Calculated properties

Calculations on tetragonal Pt₆TaTi (P4/mmm) with DFT (r2SCAN) yield a quadrupole coupling size (Ta) of 44.9 MHz and a highest NQR line (Ta) of 9.62 MHz.
With r2SCAN + SOC, we obtain for trigonal Ru₂MgSr₃O₉ (P3̄m1) an orbital moments (spins along c, Ru) of -0.017 μB and an orbital moments (spins along a, Ru) of -0.016 μB.
With DFT (r2SCAN), we obtain for the Mg₂Er/GaN(0001) metal-semiconductor junction an interface energy of -0.93 J/m².
With DFT (r2SCAN), we obtain for the 193Ir Mössbauer spectrum of cubic SnIr₆La₁₂ (Im3̄) a quadrupole splitting (Ir) of 4.80 mm/s, a field gradient Vzz (Ir) of 29.7 ×10²¹ V/m² and a field gradient's asymmetry (Ir) of 0.53.